DFT results

formula, symmetry, case, method, density of states within about 0.2 eV of the Fermi level [states/eV per atom]
CuPt₅W₄, P4/mmm, "(110) face, 7.7-Å-thick slab", DFT-r2SCAN, 0.693